Computed values

PBEsol on HSE06 geometries run on diamond cubic elemental silicon (space group #227), Au on a lattice site next to a vanadium interstitial, charge +1, spin 1/2, about C2v symmetry, nucleus: Au with 4 Si at 2.40 to 2.46 Å and 1 V at 2.75 Å, part of the defect, 2.75 Å from the atom with the most spin (remark: the ground state is unsure; may be spin-contaminated) finished: Voronoi spin population of the atom = -0.107 electrons
r²SCAN run on amorphous ternary oxide containing indium and zinc in a mole ratio of 5 to 1, In atom (bonded to 6 O at 2.17 to 2.28 Å), melt-quench model no. 6, without defects (remark: such values missed their lab check, which had only other elements; a learned potential made the glass) finished: ¹¹⁵In nuclear quadrupole coupling constant (C_Q) = 132 MHz, asymmetry ηQ of the quadrupole coupling tensor = 0.77
GGA-PBEsol run on in-plane Be diffusion at the Rh(111)/TiN(111) coincidence interface (Ti-terminated TiN), lattices matched 16:13 by surface cells, in-plane rotation 13.9°, TiN lattice strained to fit by -0.4% and -0.4% (remark: the same calculation in r2SCAN missed its lab check; an idealized interface) finished: activation energy Q for diffusion parallel to [1̄01], incl. any defect formation = 2.84 eV, activation energy Q for diffusion parallel to [12̄1], incl. any defect formation = 2.84 eV
r2SCAN+rVV10 run on Nb_n (n = 3) on bare rutile-phase TiO₂(110) (remark: depends on the slab's thickness; this method missed its lab check; reactions weren't searched for, so a lower one may exist) finished: energy of a surface-bond-breaking form relative to the ground-state intact form = -1.08 eV
RPBE//r2SCAN+rVV10 run on HfF₄ (100) with one HfF₄ unit added, reaction Hf* + 4 F* + 3 CH3OH(g) → HfF(OCH3)3(g) + 3 HF(g) at the added Hf atom (originally bonded to 6 F), lateral cell area of 1.52 nm² (remark: r2SCAN+rVV10 missed its lab check on which materials etch) finished: energy of the overall reaction per atom removed = 1.35 eV
LAK on r2SCAN geometries run on a-In–Ga–Zn–O with cation ratio In:Ga:Zn = 4:1:1, O atom (neighbours Ga at 1.85 Å (which has 4 O), Zn at 2.00 Å (5 O), In at 2.24 Å (5 O); 2.35 Å from the defect) at an O vacancy with one H 4.0 Å away (charge 0; as H on metal; the missing O was bonded to 3 In and 1 Ga; the metals nearest to the vacant site are In at 1.8 Å, In at 1.9 Å, In at 2.5 Å, In at 3.3 Å and In at 3.4 Å) (remark: a learned potential made the glass; it may ionize in a larger cell; this form is never the stable one in HSE06) finished: integrated s spin density within the atom's PAW sphere = 0.007 electrons, α minus β p-electron population in the atom's PAW sphere = 0.062 electrons
LAK on r2SCAN geometries run on amorphous ternary oxide containing indium and gallium in a mole ratio of 1 to 5, Ga atom (bonded to 4 O; to 5 O without the defect; 2.49 Å from the defect) at an O vacancy (charge +2; the missing O was bonded to 3 Ga; nearest metals Ga at 2.1 Å, Ga at 2.5 Å, Ga at 2.8 Å, Ga at 3.1 Å and Ga at 3.2 Å) (remark: such values missed their lab check; a learned potential made the glass) finished: C_Q(⁷¹Ga) = 16.9 MHz
r²SCAN run on 2H-moly disulfide, substitutional Se impurity at the S site next to a H interstitial, 2H polytype, at the measured lattice, charge -1, Cs symmetry, local vibrational mode: the highest of 3, mainly a stretch of S-H (remark: rough, as the stretch pulls hard on its neighbours) finished: Δω_harm (H→D at the defect) = -505.8 1/cm, H/D wavenumber ratio in the harmonic approximation on deuteration of the defect = 1.398, harmonic frequency shift Δω for ³⁴S substituting for one ³²S at a distance of 1.44 Å from the defect's hydrogen = -1.1 1/cm
r2SCAN+rVV10 run on (101)-oriented alpha-cristobalite SiO₂ with 4.9 Q3 Si-OH surface sites per nm², band of the torsion of OH bonded to Si (mixed with the bend of OH bonded to Hf; the higher in wavenumber of 2 such; one mode per cell) at the reacting site before the step O-Hf(C5H5)(OH)2* + H2O → O-Hf(OH)3* + CpH (earlier: HfCp(NMe2)3 binds at O-H and loses NMe2 as HNMe2, then H2O replaces the grafted group's NMe2 with OH, releasing HNMe2 (twice)), lateral cell size 1.6 nm² (remark: not checked against measurements) finished: surface-normal component of the infrared intensity per cell = 0.6 km/mol
HSE06 ΔSCF on r2SCAN+rVV10 geometries run on Si₀.₅Ge₀.₅(100)(2×1) surface with one hydrogen atom bonded to each end of every dimer, C atom (in C2H2; bonded to H and C, and to Ge of the surface) of reacted C2H2 (inserted into a surface Ge-Si bond), adsorbate coverage of 0.82 per nm² (remark: not checked against measurements; one random arrangement of the alloy; other products may be lower; less sure, as electrons probably drifted into a level that the hole pulls down) finished: BE(C 1s) − BE(C 1s of C bonded to H and C in gaseous C₂H₂) = -2.85 eV
HSE06 on r2SCAN geometries run on amorphous ternary oxide containing gallium and zinc in a mole ratio of 1 to 2, Zn atom (bonded to 5 O at 1.94 to 2.40 Å), melt-quench model no. 3, without defects (remark: such values missed their lab check; a learned potential made the glass) finished: QCC C_Q for Zn-67 = -23.2 MHz
G0W0@ωB97X-D3(BJ)//ωB97X-D3(BJ) run on gaseous BH3(AsH3), name: (arsine)trihydridoboron (remark: not checked against measurements) finished: negative of the energy of occupied level 5 relative to vacuum, counted from the highest, degenerate levels grouped = 22.3 eV
HSE run on O vacancy with 2 H atoms added near the interface between orthorhombic Hf₀.₅Zr₀.₅O₂(100) and amorphous SiO₂, orthorhombic Hf₀.₅Zr₀.₅O₂ side, distance to interface 1 = 3.0 Å (remark: one site in one model; a metastable level; the passivant doesn't stay bonded at the defect; its depth differs with its charge; this method missed its lab check) finished: thermodynamic transition level (+3/+2) with respect to the valence band maximum of orthorhombic Hf₀.₅Zr₀.₅O₂ = 2.23 eV
transition-state theory on HSE06-D3(BJ)//r2SCAN+rVV10 run on otherwise clean GaAs(001)–c(4 × 4)-α, reaction Cl* + H* → HCl(g) (recombinative desorption) at the two atoms of one dimer (Ga-Cl and As-H), the block's central dimer, A_cell = 1.28 nm² (remark: r2SCAN+rVV10 missed its lab check on barriers) finished: common logarithm of the reaction rate constant over the barrier (s⁻¹) at T = 400 °C = 4.8, common logarithm of the reaction rate constant over the barrier (s⁻¹) at T = 550 °C = 6.3, common logarithm of the reaction rate constant over the barrier (s⁻¹) at T = 700 °C = 7.3
r²SCAN run on SrO (strontium monoxide) (space group #225), (111) facet, relaxed 1×1 slab with Sr and O terminations, thickness 17.9 Å, interlayer spacing at the cut 1.49 Å, outermost Sr of the Sr-terminated surface (remark: may depend on the slab's thickness) finished: outward displacement from the ideal bulk position = 0.05 angstrom, in-plane displacement from the bulk position = 0.00 angstrom, q_Bader = 0.87 e, d_min(Sr-O) = 2.542 angstrom, atomic moment μat = 0.10 μ_B
PBEsol on HSE06 geometries run on monoclinic zirconium(IV) oxide (space group #14), substitutional Si impurity at the Zr site next to a substitutional Ti impurity at the Zr site, charge +1, spin 1/2, about C1 symmetry, nucleus: Zr with 7 O at 2.04 to 2.27 Å, 2.24 Å from the atom with the most spin (remark: a lower, rearranged state exists) finished: ⁹¹Zr nuclear quadrupole coupling constant (NQCC) = 18.8 MHz, Voronoi spin population of the atom = -0.003 electrons
HSE06 on r2SCAN geometries run on a-In–Ga–Zn–O with cation ratio In:Ga:Zn = 3:2:1, Zn atom (bonded to 4 O at 1.89 to 2.14 Å), melt-quench model no. 3, without defects (remark: such values missed their lab check; a learned potential made the glass) finished: QCC C_Q for Zn-67 = 27.7 MHz
harmonic transition-state theory on rev-vdW-DF2 run on dissociation of adsorbed Si₃H₈ into SiH₃SiHSiH₃* and H* on Si-terminated WSi₂(112) (tetragonal phase) bearing 4.0 N(CH₃)₂ per nm², simulation cell of 1.24 nm² in the surface plane (remark: this method missed its lab check on clean surfaces' barriers) finished: 200 °C forward rate constant, log10(k/s⁻¹) = -0.8, 300 °C forward rate constant, log10(k/s⁻¹) = 1.2, 400 °C forward rate constant, log10(k/s⁻¹) = 2.6, log10 of the site-normalized backward rate constant in s⁻¹ at unit coverages, 300 °C = 0.9, log10 of the unblocked reaction probability per gas-surface encounter at 300 °C (no blocking by the layer) = -12.0
(RPA+rSE)@PBEsol//r2SCAN+rVV10 run on Ge(100)-(2×1):H (one H on each dimer atom) with 0.8 H per nm² replaced by Br, reaction H(surface) + HBr(g) → Br(surface) + H2(g), lateral cell area of 1.28 nm² (remark: r2SCAN+rVV10 missed its lab check on metals) finished: mean energy of reaction for building up this coverage from zero = -0.95 eV
TASK run on C_i near the Al₂O₃/4H-SiC(0001) interface, 3.1 Å deep in amorphous Al₂O₃, counted from interface 1 (Si face (0001) of 4H-SiC), coordinated by 1 Al and 2 O at charge +2, by 4 Al at charge -4 (remark: one site in one model; a metastable level in HSE06; includes a wider rearrangement of the stack; the defect moves or rebonds away from this site; its depth differs with its charge; the same calculation in HSE06 missed its lab check) finished: thermodynamic transition level ε(-2/-3) relative to the 4H-SiC valence band maximum = 0.85 eV
rev-vdW-DF2 run on reaction MoH2(cyclo[CCHCHCHCH])(Cp)* → MoH2(Cp)* + cyclo[CCHCHCHCH]* on Mo/N-terminated β-Mo2N(001) (remark: this method missed its lab check; an adsorbate's ring lies on the surface, and has nearly left its metal) finished: energy barrier for the surface reaction from the adsorbed initial state = 0.21 eV
r2SCAN+rVV10//rev-vdW-DF2 run on Si2H6 adsorbed on Si-terminated Mo3Si(110) precovered with 7.4 Br per nm², 1.35 nm² cell (remark: the same calculation in rev-vdW-DF2 missed its lab check on clean surfaces; an adsorbate has partly split; it binds differently on the clean surface) finished: change in adsorption energy relative to the clean surface (positive = weaker binding) = 1.55 eV
PBE0-D3(BJ) on r2SCAN+rVV10 geometries run on silicon-rich hydrogenated amorphous silicon nitride (SiN:H) with 13% H (modelled as Si52N56H16), reaction Si-Si + H2 → Si-H + H-Si of one molecule with one Si-Si bond, at one 2.6 Å bond picked for a low transition state, with the attacked Si bonded to 2 N and 2 Si, and the leaving Si to 1 N and 3 Si at angles of 109°, 112° and 126° to the bond (remark: not checked against measurements; the glass is a bond-switching model) finished: energy of the pre-reaction complex relative to the gas-phase molecule and the bare glass = -0.16 eV
RPBE run on O-vacancy center near the interface of a nitrided SiO₂ gate dielectric on polar-oriented 4H-SiC, 0.4 Å into the amorphous SiO2 from interface 1, the Si face, (0001), of 4H-SiC against nitrided SiO2, total charge 0, reaction: Si-Si + NH3 → Si-NH2 + H-Si (remark: one path at one site in one model; an end point may not be fully relaxed; may include a change elsewhere in the stack; the path dips below its start; not checked against measurements) finished: forward reaction barrier = 0.82 eV, reaction energy ΔEr (EFS − EIS) = -0.27 eV